MnTe in Fm$\bar{3}$m, FM ordering by PBEsol → unit-cell parameter a 5.589 Å, density ρ 6.945 g/cm3, average nearest-neighbor distance 2.795 Å [experimental value: MnTe (α, NiAs type, P63/mmc): density = 6.08 g/cm³ (293 K, X-ray unit cell volume)]
OsFe2Si2P10 in P-1 by PBE → unit-cell parameter a 4.812 Å, cell length b 6.979 Å, cell parameter along the c axis 7.266 Å